Calculations on a free-standing 2D crystal of HgTeSe2 with r²SCAN yield an ionization potential (IP) of 5.7 eV. With HSE06, we obtain for a (100)-cut slab of InP (ca. 14 Å thick, outermost phosphorus exchanged for nitrogen) an ionization potential (IP) of 5.2 eV.